crystal; symmetry; case; theory; remark; ionization potential [eV]
Ba2FeBiO6; Fm-3m; (110) surface, 5.8 Å thick film; r2SCAN; not the ground state; 5.49
KRhTe2; R3m; (11-20) surface, 8.2 Å thick film; HSE06; -; 3.87
Mg2MnCl6; -; neutral Mn_Mg in a sheet, simulation box of 27 atoms; r2SCAN; -; 6.95
W3S4Te2; Cm; freestanding sheet, 2 monolayers; HLE16; doubtful; 4.41